Computed values

Task: estimate the DFT-HSE06 result for a (010)-oriented surface of CdRb2S4Zn2 (space group C2/m) (7.7 Å film).
Answer: EA 2.8 eV

Task: estimate the HSE06+D3 result for an isolated sheet of MoSSe3W (space group Pmc2_1) (2 layers) (remark: doubtful).
Answer: EA 4.0 eV

Task: estimate the DFT-HSE06 result for a sheet of Ge2AlTaO6.
Answer: EA 2.6 eV

Task: estimate the DFT-HSE06 result for a (100)-oriented surface of CaH4KRb (space group I4mm) (8.8 Å film).
Answer: EA 0.7 eV

Task: estimate the DFT-r2SCAN result for a (010)-oriented surface of AlAs2Ga2P (space group Imm2) (7.9 Å film).
Answer: EA 4.1 eV

Q: What does r2SCAN+rVV10 give for the (010) surface of Sc3BiS6 (space group P21/m) (5.6 Å film)?
A: The EA is 4.4 eV.

Q: What does HISS give for a (010)-oriented surface of AuGaS2 (space group Cc) (4.2 Å film)?
A: The EA is 3.5 eV.

Q: What does mBEEF give for the (100) surface of Rb2MgCl2I2 (space group I4/mmm) (5.1 Å film)?
A: The EA is 1.9 eV.

Q: What does TM give for the (010) surface of AgCd2GaSe4 (space group Cm) (10.4 Å film)?
A: The EA is 4.3 eV.

Q: What does HSE12s give for a (110)-oriented surface of Cl6Cs2Se (space group Fm-3m) (7.3 Å film)?
A: The EA is 3.5 eV.

Q: What does r2SCAN+rVV10 give for an isolated sheet of Hf3S8Sn (space group P2/m) (2 layers)?
A: The EA is 5.7 eV.

Task: estimate the DFT-PBEsol result for a (11-20)-oriented surface of GaGeInTe3 (space group P3m1) (4.2 Å film).
Answer: EA 4.4 eV

Q: What does DFT-PBEsol give for a (010)-oriented surface of Cl4Cu2KTl (space group I222) (18.4 Å film)?
A: The EA is 3.2 eV.

Q: What does TASK give for a (100)-oriented surface of AuFrSe (space group Cmcm) (14.6 Å film)?
A: The EA is 0.9 eV.

Task: estimate the HSEsol result for a (010) slab of BaPZn (about 12 Å thick (on the ordered crystal's own axes), with Hg for the outermost Zn).
Answer: EA 3.0 eV

Task: estimate the r2SCAN+D3(BJ)-ATM result for a (100)-oriented surface of InNOZn (space group Pca2_1) (8.8 Å film).
Answer: EA 4.8 eV

Task: estimate the BEEF-vdW result for a (10-10) slab of Br3RbV (about 13 Å thick).
Answer: EA 2.4 eV

Q: What does DFT-PBEsol give for a (11-20)-oriented surface of HgS3SeZn3 (space group R3m) (5.9 Å film)?
A: The EA is 4.1 eV.

Q: What does DFT-PBEsol give for a (100) slab of CdCl2F2Rb2 (about 9 Å thick (on the ordered crystal's own axes))?
A: The EA is 2.4 eV.

Q: What does vdW-DF-cx give for the (100) surface of In4GaAsSb4 (space group I-4m2) (6.7 Å film)?
A: The EA is 4.3 eV.

Q: What does HISS give for a (010)-oriented surface of O6SnSr2Zr (space group P2_1/c) (11.5 Å film)?
A: The EA is 2.5 eV.

Task: estimate the DFT-PBEsol result for a (001)-oriented surface of La2O6SnSr (space group P2_1/c) (9.0 Å film).
Answer: EA 3.1 eV

Q: What does HISS+SOC give for the (010) surface of CsBr3 (space group Pnma) (6.5 Å film)?
A: The EA is 3.4 eV.

Task: estimate the r2SCAN+rVV10 result for a (11-20)-oriented surface of ClCsO3 (space group R3m) (6.3 Å film).
Answer: EA 0.6 eV

Q: What does DFT-r2SCAN give for a (11-20)-oriented surface of Cl6KLiPd (space group P312) (6.3 Å film)?
A: The EA is 5.3 eV.

Q: What does HSE06+D3 give for an isolated sheet of InS3Sb (space group C2/m) (2 layers)?
A: The EA is 4.4 eV.

Q: What does DFT (LDA) give for a (010)-oriented surface of InN3ScY (space group Pmmn) (7.1 Å film)?
A: The EA is 3.1 eV.

Task: estimate the DFT-r2SCAN result for an isolated sheet of GaIn3Se2Te2 (remark: doubtful).
Answer: EA 4.4 eV

Task: estimate the HISS result for a (10-10)-oriented surface of Al5N6Sc (space group P31m) (4.8 Å film).
Answer: EA 2.7 eV

Q: What does DFT-PBEsol give for the (100) surface of Ga5As4Sb (space group I-4) (18.2 Å film)?
A: The EA is 3.8 eV.

Q: What does LAK give for a (001)-oriented surface of GeSi4 (space group I4_1/amd) (13.7 Å film, hydrogen-capped)?
A: The EA is 3.6 eV.

Q: What does PBEsol+D3(BJ) give for a (11-20)-oriented surface of Cd2CsKSb2 (space group P-3m1) (7.2 Å film)?
A: The EA is 3.2 eV.